Computed values

We ran rev-vdW-DF2//r²SCAN+rVV10 on dichlorobis(cyclopentadienyl)hafnium adsorbed on a full inhibitor layer of bis(dimethylamino)dimethylsilane (bound by SiMe2(NMe2)2 + H* → SiC4H12N* + C2H7N; 2.1 per nm²), less one molecule per cell, on amorphous SiO2 surface with an OH density of 4.1 nm⁻² (1.45 nm² of surface per supercell) (remark: not checked against measurements; one patch of a glass that a learned potential made; the reference layer relaxed to a lower form; the slab has a lower form) and found that its E_ads of the molecule (negative = bound) is -0.81 eV.
When tricarbonyl(2,3-dimethylbutadiene)ruthenium adsorbed on a full inhibitor layer of aniline (bound by aniline → C6H6N* + ½ H2; 1.9 per nm²), less one molecule per cell, on bare Ru(0001) slab (1.57 nm² of surface per supercell) is calculated with r²SCAN+rVV10 (remark: not checked against measurements), the E_ads of the molecule (negative = bound) is -4.36 eV.
We ran optB88-vdW//r²SCAN+rVV10 on tricarbonyl(trimethylenemethane)ruthenium adsorbed on a full inhibitor layer of trichloro(propyl)silane (bound by Si(nPr)Cl3 + H* → SiC3H7Cl2* + HCl; 2.6 per nm²), less one molecule per cell, on amorphous Si3N4 with 4.3 NH2 and 4.3 NH per nm² (1.16 nm² cell) (remark: not checked against measurements; one patch of a glass that a learned potential made; the slab has a lower form) and found that its E_ads of the molecule (negative = bound) is -0.66 eV.
We ran HSE06-D3(BJ)//r²SCAN+rVV10 on HfCl4 adsorbed on a full inhibitor layer of trimethoxy(propyl)silane (bound by Si(nPr)(OMe)3 + H* → SiC5H13O2* + CH4O; 2.5 per nm²) on amorphous HfO2 surface with an OH density of 6.7 nm⁻² (1.19 nm² of surface per supercell) (remark: not checked against measurements; includes a rearrangement of the surface; it binds more strongly between the inhibitors; one patch of a glass that a learned potential made) and found that its E_ads of the molecule (negative = bound) is -1.10 eV.
We ran optB88-vdW//r²SCAN+rVV10 on bis(acetylacetonato)dioxomolybdenum adsorbed on clean TiSi2(001) with the C54 structure (1.57 nm² of surface per supercell) (remark: not checked against measurements; includes a rearrangement of the surface; the slab has a lower form) and found that its E_ads of the molecule (negative = bound) is -4.32 eV.
When bis(tert-butylimido)bis(dimethylamido)molybdenum adsorbed on a full inhibitor layer of butylphosphonic acid (bound by BuPO3H2 + OH* → PC4H10O3* + H2O; 5.4 per nm²), less one molecule per cell, on amorphous Al2O3 surface with an OH density of 7.2 nm⁻² (1.11 nm² of surface per supercell) is calculated with optB88-vdW//r²SCAN+rVV10 (remark: not checked against measurements; crowded by its periodic images; one patch of a glass that a learned potential made; the reference layer relaxed to a lower form; the slab has a lower form), the E_ads of the molecule (negative = bound) is -1.28 eV.
When bis(tert-butylimido)bis(dimethylamido)molybdenum adsorbed on a full inhibitor layer of acetic acid (bound by AcOH → C2H3O2* + ½ H2; 5.6 per nm²) on bare TiN(100) slab (1.78 nm² of surface per supercell) is calculated with r²SCAN+rVV10 (remark: not checked against measurements; its electronic state is in doubt), the E_ads of the molecule (negative = bound) is -0.61 eV.
When MoF6 adsorbed on a full inhibitor layer of acetylacetone (enol) (bound by Hacac → C5H7O2* + ½ H2; 2.7 per nm²) on bare W(110) slab (1.48 nm² of surface per supercell) is calculated with rev-vdW-DF2//r²SCAN+rVV10 (remark: not checked against measurements; it binds more strongly between the inhibitors; the adsorbed precursor is ionized, so this holds only at about one per cell), the E_ads of the molecule (negative = bound) is -1.13 eV.